Formula & Space group & Case & Theory & Result \\
\hline
monoclinic FNaO$_{4}$PY & C2/m & - & r²SCAN & mean vibrational wavenumber of the Na sublattice 150 cm⁻¹; mean vibrational wavenumber of the Y sublattice 199 cm⁻¹; mean vibrational wavenumber of the P sublattice 656 cm⁻¹; mean vibrational wavenumber of the O sublattice 498 cm⁻¹; mean vibrational wavenumber of the F sublattice 278 cm⁻¹ \\
CaAl2Si2-type As$_{2}$BaCd$_{2}$ & - & at 300 kelvin & r2SCAN+rVV10 & median mean free path (MFP) of heat-conducting phonons 56 nm; thermal-conductivity-weighted median phonon group velocity 1.9 km/s; median lifetime of heat-carrying phonons 29 ps \\
monoclinic CaMgO$_{7}$Si$_{2}$Sr & P2$_{1}$ & - & r²SCAN & maximum longitudinal piezoelectric stress coefficient 0.45 C m⁻²; maximum longitudinal piezoelectric strain coefficient 4.0 pC/N; largest piezoelectric shear constant d 6.7 pC/N; magnitude of the hydrostatic piezoelectric strain constant 3.8 pC/N; longitudinal g$_{max}$ 52.7 mV m/N; maximum k_t² 1.9 % \\
rhombohedral Ag$_{6}$CaF$_{8}$ & R$\bar{3}$ & - & r²SCAN & strongest IR peak position 301 cm⁻¹; infrared intensity I$_{IR}$ of the strongest IR-active phonon 881 km/mol; sum of infrared (IR) band intensities 2977 km/mol; maximum polar LO phonon wavenumber 375 cm⁻¹ \\